Calculations on monoclinic Bi2Cd2Sr [C2/m, monoclinic] (fixed SrZn2Bi2 cell) with HSE12s yield a calculated min. direct gap of 0.232 eV.

With PBEsol, we obtain for orthorhombic BiGaSe4 [Cmmm, orthorhombic] a formation enthalpy of 0.00 eV per atom.

With PBEsol, we obtain for tetragonal RuTiSr2O6 [I4/m, tetragonal] (P = 10 GPa) a density of states within about 0.2 eV of the Fermi energy of 0.311 states/eV per atom, a spin polarisation of the electronic states near the Fermi level of -30.52 % and a maximum local spin moment of 1.069 Bohr magnetons.

Calculations on monoclinic Al3GaAs2PSb [Pm, monoclinic] with GFN1-xTB (tight binding) (remark: without LO-TO splitting) yield a highest optical phonon frequency at Γ of 406 cm-1.

With r²SCAN, we obtain for Mg2HfZn3 [P4/mmm] a lattice parameter a of 3.159 Å, a cell length c of 10.40 Å, a theoretical density of 6.773 g/cm^3 and an average nearest-neighbor distance of 2.819 Å.

Calculations on tetragonal SnBe2SiP4 [I-4, tetragonal] with PBEsol yield a formation enthalpy of -0.30 eV per atom.

With N12, we obtain for triclinic Bi3Ga3Te4Se2 [P-1, triclinic] a cell volume per atom of 28.9 Å³ per atom.

With PBEsol, we obtain for tetragonal AlMgBa [I4/mmm, tetragonal] a density of states within about 0.2 eV of the Fermi energy of 0.699 states/eV per atom.

Calculations on tetragonal CdMgGe2P4 [I-4, tetragonal] with PBEsol (remark: without LO-TO splitting) yield a highest optical phonon frequency at Γ of 379 cm-1.

Calculations on tetragonal Al2Pd2VTa [P-4m2, tetragonal] with PBEsol (remark: without LO-TO splitting) yield a highest optical phonon frequency at Γ of 324 cm-1.

With HSE06, we obtain for tetragonal CuAg2 [I4/mcm, tetragonal] (remark: without LO-TO splitting) a highest optical phonon frequency at Γ of 245 cm-1.

Calculations on trigonal strontium metatantalate [P-31m, trigonal] with HSE06 yield a calculated min. direct gap of 5.532 eV. As measured, SrTa2O6 (orthorhombic, Pnma) has a band gap of 4.4 eV.